Formula  Symmetry  Method  Real permittivity ε′ at 633 nm  ε″(633 nm)
Ta-Nb-Zn compound TaNbZn4  F-43m  DFT (r2SCAN)  1.4  19
Y6Sb2Te3Se  C2/m  r2SCAN+rVV10  3.1  4.3
Mg4Pd2GeSi  P-6m2  DFT (r2SCAN)  3.6  21
hafnium niobium ruthenium boride Hf2NbRu5B2  P4/mbm  DFT (r2SCAN)  24  29
Nb2SnC MAX phase  P63/mmc  DFT (r2SCAN)  -2.9  16
tantalum nickel phosphide Ta2NiP  P21/m  DFT (r2SCAN)  5.7  23
Ir-Zn-In compound IrZnIn  Pmmm  DFT (r2SCAN)  -3.6  4.8
Rh-Pd-Al compound Rh5PdAl4  P4/mmm  DFT (r2SCAN)  -5.8  19
La-Ir-Au compound La6Ir3Au2  C2/m  DFT (r2SCAN)  -5.5  12
CaIn2Sb  I-4m2  r2SCAN+rVV10  -13  36
YGe3  Cmcm  DFT (r2SCAN)  -9.2  20
strontium yttrium silicide SrYSi3  Cmcm  DFT (r2SCAN)  -1.6  9.6